First-principles data

[HSE06 ΔSCF on r²SCAN+rVV10 geometries] hydroxylated (0001) surface of wurtzite ZnO with 5.6 bridging OH groups per nm², surface Zn atom (bonded to 4 O, and to O of the adsorbate; 1.1 Å below the adsorbate-free surface's top heavy atom) beside the adsorbed product of the step OH* + H2O2 → OOH* + H2O, coverage 0.92 per nm² (remark: the slab has an unscreened polarization field; the slab's own field lowers the top's lines by roughly 0.2 eV against the substrate's; its calibration, in a metal, may not carry over; the product may have lower forms): binding energy Eb of the zinc 2p3/2 level with respect to the vacuum level of the surface without adsorbates (calibrated to one measured line) = 1024.42 eV